Relaxed structures from a DFT study of AlI3 adsorbed on Al/Co-terminated CoAl(110) precovered with 3.3 I per nm²

They can include metastable forms and reference structures, such as a clean host or a free molecule. Learned potentials proposed many of the starting structures, and made any amorphous part.

A slab (Al32Co32I3), relaxed in rev-vdW-DF2 with the first 32 atoms held:
67
Lattice="9.8332 0 0 -3.2777 9.2708 0 0 0 22.5" pbc="T T F"
Al 0 0 6
Co 2.458 0 6
Al 4.917 0 6
Co 7.375 0 6
Co -0.819 2.318 6
Al 1.639 2.318 6
Co 4.097 2.318 6
Al 6.555 2.318 6
Al -1.639 4.635 6
Co 0.819 4.635 6
Al 3.278 4.635 6
Co 5.736 4.635 6
Co -2.458 6.953 6
Al 0 6.953 6
Co 2.458 6.953 6
Al 4.917 6.953 6
Co 0.819 1.159 8.007
Al 3.278 1.159 8.007
Co 5.736 1.159 8.007
Al 8.194 1.159 8.007
Al 0 3.477 8.007
Co 2.458 3.477 8.007
Al 4.917 3.477 8.007
Co 7.375 3.477 8.007
Co -0.819 5.794 8.007
Al 1.639 5.794 8.007
Co 4.097 5.794 8.007
Al 6.555 5.794 8.007
Al -1.639 8.112 8.007
Co 0.819 8.112 8.007
Al 3.278 8.112 8.007
Co 5.736 8.112 8.007
Al 0.001 0.001 10.022
Co 7.374 0.002 10.004
Al 1.639 2.318 9.988
Co 4.105 2.312 9.995
Al 6.556 2.318 10.016
Co 9.006 2.323 9.995
Co 0.811 4.641 9.995
Al 3.277 4.634 10.022
Co 5.737 4.634 10.003
Co -2.457 6.953 10.004
Al 0 6.953 10.016
Co 2.456 6.954 10.004
Al 4.916 6.953 10.012
Co -0.811 9.265 9.995
Al 4.907 0.007 10.051
Al -1.63 4.629 10.051
Co 0.859 1.215 11.922
Co 2.419 3.421 11.923
Co 5.773 1.219 12
Co 7.334 3.419 11.999
Al 6.63 5.742 12.047
Co 4.133 5.845 11.992
Co -0.777 5.851 12
Co 0.777 8.056 11.999
Co 5.7 8.061 11.991
Al 3.203 8.165 12.046
Al 3.299 1.144 12.13
Al 8.28 1.114 12.062
Al -0.022 3.492 12.128
Al 4.831 3.521 12.06
Al 1.709 5.729 12.06
Al -1.71 8.178 12.061
I 6.572 2.306 14.245
I 0.001 6.953 14.245
I 4.911 6.959 14.22

A slab (Al32Co32I3), relaxed in rev-vdW-DF2 with the first 32 atoms held:
67
Lattice="9.8332 0 0 -3.2777 9.2708 0 0 0 22.5" pbc="T T F"
Al 0 0 6
Co 2.458 0 6
Al 4.917 0 6
Co 7.375 0 6
Co -0.819 2.318 6
Al 1.639 2.318 6
Co 4.097 2.318 6
Al 6.555 2.318 6
Al -1.639 4.635 6
Co 0.819 4.635 6
Al 3.278 4.635 6
Co 5.736 4.635 6
Co -2.458 6.953 6
Al 0 6.953 6
Co 2.458 6.953 6
Al 4.917 6.953 6
Co 0.819 1.159 8.007
Al 3.278 1.159 8.007
Co 5.736 1.159 8.007
Al 8.194 1.159 8.007
Al 0 3.477 8.007
Co 2.458 3.477 8.007
Al 4.917 3.477 8.007
Co 7.375 3.477 8.007
Co -0.819 5.794 8.007
Al 1.639 5.794 8.007
Co 4.097 5.794 8.007
Al 6.555 5.794 8.007
Al -1.639 8.112 8.007
Co 0.819 8.112 8.007
Al 3.278 8.112 8.007
Co 5.736 8.112 8.007
Co 2.452 0.008 9.995
Al 4.918 0.002 10.024
Co -0.813 2.323 9.998
Co 4.091 2.312 9.998
Al 6.555 2.318 10.01
Co 0.826 4.628 9.995
Al 3.269 4.641 10.016
Co 5.739 4.643 9.998
Al 8.193 4.634 10.024
Co 2.468 6.949 9.995
Al 0 6.953 9.999
Co 7.365 6.957 9.995
Al -3.269 9.265 10.016
Co 4.094 9.263 9.998
Al 1.639 2.318 10.057
Al 4.916 6.953 10.057
Co -0.821 5.792 11.924
Co 0.821 8.115 11.924
Co 0.788 1.119 12.004
Co 5.753 1.182 12.004
Al 8.194 1.159 11.983
Co 2.49 3.517 12.005
Al 4.917 3.476 11.983
Co 7.358 3.453 12.004
Co 4.07 5.751 12.005
Co 5.763 8.155 12.005
Al 3.268 1.152 12.1
Al 0.01 3.483 12.1
Al 1.574 5.84 12.084
Al 6.559 5.806 12.1
Al -1.574 8.066 12.084
Al 3.275 8.101 12.1
I 6.555 2.318 14.209
I 3.248 4.657 14.24
I -3.249 9.252 14.24

A slab (Al33Co32I6), relaxed in rev-vdW-DF2 with the first 32 atoms held:
71
Lattice="9.8332 0 0 -3.2777 9.2708 0 0 0 22.5" pbc="T T F"
Al 0 0 6
Co 2.458 0 6
Al 4.917 0 6
Co 7.375 0 6
Co -0.819 2.318 6
Al 1.639 2.318 6
Co 4.097 2.318 6
Al 6.555 2.318 6
Al -1.639 4.635 6
Co 0.819 4.635 6
Al 3.278 4.635 6
Co 5.736 4.635 6
Co -2.458 6.953 6
Al 0 6.953 6
Co 2.458 6.953 6
Al 4.917 6.953 6
Co 0.819 1.159 8.007
Al 3.278 1.159 8.007
Co 5.736 1.159 8.007
Al 8.194 1.159 8.007
Al 0 3.477 8.007
Co 2.458 3.477 8.007
Al 4.917 3.477 8.007
Co 7.375 3.477 8.007
Co -0.819 5.794 8.007
Al 1.639 5.794 8.007
Co 4.097 5.794 8.007
Al 6.555 5.794 8.007
Al -1.639 8.112 8.007
Co 0.819 8.112 8.007
Al 3.278 8.112 8.007
Co 5.736 8.112 8.007
Co 2.471 0.005 9.995
Al 4.932 0.016 10.015
Co -0.806 2.311 10.009
Al 1.644 2.318 10.025
Co 4.095 2.321 9.992
Al 6.565 2.309 10.002
Al -1.638 4.631 10.044
Co 0.808 4.643 10.014
Al 3.27 4.647 9.998
Co 5.74 4.63 9.987
Al -0.016 6.945 10.019
Al 4.901 6.944 10.021
Co 7.366 6.944 10.006
Co 2.452 6.965 10.004
Al -3.268 9.268 10.037
Co 4.1 9.262 10.019
Co 2.472 3.524 11.947
Co 0.82 8.123 11.944
Al 8.257 1.109 12.05
Co 0.838 1.206 12.007
Co 5.771 1.204 11.978
Co 7.352 3.421 11.978
Al 4.909 3.474 11.999
Co 4.085 5.742 11.961
Co 5.724 8.039 11.973
Al -1.645 8.135 12.018
Al 3.312 1.15 12.072
Al -0.005 3.482 12.073
Co -0.84 5.792 12.059
Al 6.551 5.758 12.061
Al 1.602 5.856 12.051
Al 3.227 8.125 12.145
I 6.566 2.319 14.213
I 3.133 4.619 14.2
Al 0.475 8.152 14.189
I 5.042 7.953 14.427
I 1.572 0.913 14.505
I -0.97 5.843 14.682
I 1.541 8.595 16.449

A slab (Al33Co32I6), relaxed in rev-vdW-DF2 with the first 32 atoms held:
71
Lattice="9.8332 0 0 -3.2777 9.2708 0 0 0 22.5" pbc="T T F"
Al 0 0 6
Co 2.458 0 6
Al 4.917 0 6
Co 7.375 0 6
Co -0.819 2.318 6
Al 1.639 2.318 6
Co 4.097 2.318 6
Al 6.555 2.318 6
Al -1.639 4.635 6
Co 0.819 4.635 6
Al 3.278 4.635 6
Co 5.736 4.635 6
Co -2.458 6.953 6
Al 0 6.953 6
Co 2.458 6.953 6
Al 4.917 6.953 6
Co 0.819 1.159 8.007
Al 3.278 1.159 8.007
Co 5.736 1.159 8.007
Al 8.194 1.159 8.007
Al 0 3.477 8.007
Co 2.458 3.477 8.007
Al 4.917 3.477 8.007
Co 7.375 3.477 8.007
Co -0.819 5.794 8.007
Al 1.639 5.794 8.007
Co 4.097 5.794 8.007
Al 6.555 5.794 8.007
Al -1.639 8.112 8.007
Co 0.819 8.112 8.007
Al 3.278 8.112 8.007
Co 5.736 8.112 8.007
Co 2.466 0 9.994
Al 4.921 0.021 10.013
Co -0.808 2.307 10.008
Al 1.642 2.317 10.048
Co 4.09 2.332 10.003
Al 6.557 2.314 10.007
Al -1.631 4.624 10.038
Co 0.816 4.64 10.03
Co 5.74 4.632 9.99
Al 3.274 4.655 10.022
Al -0.008 6.936 10.021
Co 7.376 6.939 9.999
Co 2.45 6.963 10.002
Al 4.908 6.951 9.993
Al -3.269 9.266 10.016
Co 4.095 9.27 10.002
Co 0.808 8.108 11.944
Co 5.705 8.066 11.927
Co 0.794 1.146 12.007
Al 8.228 1.11 12.047
Co 5.749 1.215 11.983
Co 7.344 3.424 11.976
Co 2.493 3.523 11.993
Al 4.889 3.514 12.04
Co 4.149 5.842 11.958
Al 6.586 5.754 12.035
Al -1.642 8.115 12.012
Al 3.289 1.148 12.073
Al 0.001 3.457 12.076
Co -0.833 5.775 12.054
Al 1.643 5.84 12.111
Al 3.198 8.158 12.076
I 6.591 2.274 14.225
I 4.909 7.114 14.185
Al 0.388 8.032 14.174
I 1.296 0.538 14.505
I 2.495 4.147 14.465
I -1.067 5.747 14.663
I 1.545 8.491 16.383

A slab (Al33Co32I6), relaxed in rev-vdW-DF2 with the first 32 atoms held:
71
Lattice="9.8332 0 0 -3.2777 9.2708 0 0 0 22.5" pbc="T T F"
Al 0 0 6
Co 2.458 0 6
Al 4.917 0 6
Co 7.375 0 6
Co -0.819 2.318 6
Al 1.639 2.318 6
Co 4.097 2.318 6
Al 6.555 2.318 6
Al -1.639 4.635 6
Co 0.819 4.635 6
Al 3.278 4.635 6
Co 5.736 4.635 6
Co -2.458 6.953 6
Al 0 6.953 6
Co 2.458 6.953 6
Al 4.917 6.953 6
Co 0.819 1.159 8.007
Al 3.278 1.159 8.007
Co 5.736 1.159 8.007
Al 8.194 1.159 8.007
Al 0 3.477 8.007
Co 2.458 3.477 8.007
Al 4.917 3.477 8.007
Co 7.375 3.477 8.007
Co -0.819 5.794 8.007
Al 1.639 5.794 8.007
Co 4.097 5.794 8.007
Al 6.555 5.794 8.007
Al -1.639 8.112 8.007
Co 0.819 8.112 8.007
Al 3.278 8.112 8.007
Co 5.736 8.112 8.007
Co 2.467 0 9.994
Al 4.921 0.021 10.013
Co -0.808 2.307 10.008
Al 1.642 2.317 10.048
Co 4.09 2.332 10.002
Al 6.557 2.314 10.007
Al -1.631 4.624 10.038
Co 0.816 4.64 10.03
Co 5.74 4.632 9.99
Al 3.274 4.655 10.022
Al -0.008 6.936 10.021
Co 7.376 6.939 9.999
Co 2.45 6.963 10.002
Al 4.908 6.951 9.994
Al -3.269 9.266 10.016
Co 4.095 9.269 10.003
Co 0.808 8.109 11.944
Co 5.704 8.066 11.927
Co 0.794 1.146 12.007
Al 8.228 1.11 12.048
Co 5.75 1.214 11.984
Co 7.344 3.424 11.976
Co 2.494 3.522 11.993
Al 4.889 3.514 12.039
Co 4.149 5.842 11.959
Al 6.586 5.754 12.034
Al -1.643 8.115 12.011
Al 3.289 1.149 12.072
Al 0.001 3.457 12.076
Co -0.833 5.776 12.055
Al 1.643 5.84 12.109
Al 3.198 8.157 12.076
I 6.594 2.274 14.224
I 4.918 7.115 14.187
Al 0.389 8.036 14.174
I 1.297 0.543 14.507
I 2.505 4.152 14.461
I -1.061 5.748 14.663
I 1.545 8.498 16.382

A slab (Al33Co32I6), relaxed in rev-vdW-DF2 with the first 32 atoms held:
71
Lattice="9.8332 0 0 -3.2777 9.2708 0 0 0 22.5" pbc="T T F"
Al 0 0 6
Co 2.458 0 6
Al 4.917 0 6
Co 7.375 0 6
Co -0.819 2.318 6
Al 1.639 2.318 6
Co 4.097 2.318 6
Al 6.555 2.318 6
Al -1.639 4.635 6
Co 0.819 4.635 6
Al 3.278 4.635 6
Co 5.736 4.635 6
Co -2.458 6.953 6
Al 0 6.953 6
Co 2.458 6.953 6
Al 4.917 6.953 6
Co 0.819 1.159 8.007
Al 3.278 1.159 8.007
Co 5.736 1.159 8.007
Al 8.194 1.159 8.007
Al 0 3.477 8.007
Co 2.458 3.477 8.007
Al 4.917 3.477 8.007
Co 7.375 3.477 8.007
Co -0.819 5.794 8.007
Al 1.639 5.794 8.007
Co 4.097 5.794 8.007
Al 6.555 5.794 8.007
Al -1.639 8.112 8.007
Co 0.819 8.112 8.007
Al 3.278 8.112 8.007
Co 5.736 8.112 8.007
Al 0.004 0.004 10.046
Co 2.453 0.003 10.012
Al 4.911 0.004 10.002
Co 7.38 -0.001 9.993
Co -0.814 2.312 10.011
Al 1.638 2.316 10.021
Co 4.101 2.328 9.997
Al 6.553 2.313 10.041
Al -1.632 4.631 10.002
Co 0.827 4.643 9.995
Co 5.732 4.623 10.003
Al 3.29 4.653 10.021
Al -0.003 6.948 10.041
Co 2.449 6.945 10.003
Al 4.913 6.947 10.005
Co -2.46 6.957 9.993
Co 5.71 1.109 11.979
Al 3.25 1.22 12.041
Al 0.071 3.469 12.038
Co 2.497 3.526 11.957
Co 7.408 3.498 11.972
Co -0.854 5.751 11.979
Co 4.116 5.816 12.01
Al 6.548 5.785 11.995
Co 0.832 8.146 11.973
Al 3.274 8.099 11.995
Co 5.715 8.08 11.973
Co 0.829 1.17 12.053
Al 8.177 1.162 12.076
Al 4.932 3.452 12.148
Al 1.613 5.796 12.149
Al -1.629 8.095 12.076
I 8.155 4.599 14.163
I 4.966 7.02 14.196
I 1.622 9.222 14.163
Al 2.66 3.754 14.268
I 0.995 1.399 14.646
I 4.729 3.296 15.783
I 1.537 5.559 15.769

A slab (Al33Co32I6), relaxed in rev-vdW-DF2 with the first 32 atoms held:
71
Lattice="9.8332 0 0 -3.2777 9.2708 0 0 0 22.5" pbc="T T F"
Al 0 0 6
Co 2.458 0 6
Al 4.917 0 6
Co 7.375 0 6
Co -0.819 2.318 6
Al 1.639 2.318 6
Co 4.097 2.318 6
Al 6.555 2.318 6
Al -1.639 4.635 6
Co 0.819 4.635 6
Al 3.278 4.635 6
Co 5.736 4.635 6
Co -2.458 6.953 6
Al 0 6.953 6
Co 2.458 6.953 6
Al 4.917 6.953 6
Co 0.819 1.159 8.007
Al 3.278 1.159 8.007
Co 5.736 1.159 8.007
Al 8.194 1.159 8.007
Al 0 3.477 8.007
Co 2.458 3.477 8.007
Al 4.917 3.477 8.007
Co 7.375 3.477 8.007
Co -0.819 5.794 8.007
Al 1.639 5.794 8.007
Co 4.097 5.794 8.007
Al 6.555 5.794 8.007
Al -1.639 8.112 8.007
Co 0.819 8.112 8.007
Al 3.278 8.112 8.007
Co 5.736 8.112 8.007
Al 0.001 0.008 10.012
Al 1.639 2.318 9.982
Co 4.105 2.308 9.988
Al 6.555 2.318 10.02
Co 9.005 2.327 9.987
Co 0.815 4.649 10.011
Al 3.277 4.628 10.012
Co 5.732 4.638 10.002
Al -1.64 4.653 10.009
Co -2.445 6.956 10.03
Co 2.445 6.95 10.03
Al 4.916 6.953 10.029
Co -0.814 9.257 10.011
Al 1.64 9.253 10.009
Co 4.101 9.268 10.001
Al 0 6.953 10.062
Co 0.822 1.216 11.937
Co 2.453 3.42 11.937
Co 5.71 1.111 11.968
Al 3.268 1.159 11.99
Al 8.178 1.188 12.045
Al 4.931 3.447 12.045
Al 0.008 3.476 11.989
Co 7.399 3.526 11.968
Co 4.093 5.723 11.986
Al 6.487 5.843 12.034
Al 3.345 8.065 12.034
Co 5.739 8.185 11.985
Co -0.812 5.787 12.12
Al 1.663 5.762 12.074
Al -1.664 8.146 12.076
Co 0.81 8.12 12.12
Al 0.001 6.953 14.032
I 1.637 2.318 14.187
I 5.136 0.212 14.262
I 7.971 4.426 14.263
I 3.419 5.753 14.469
I 6.41 8.159 14.467
I -0.001 6.954 16.557
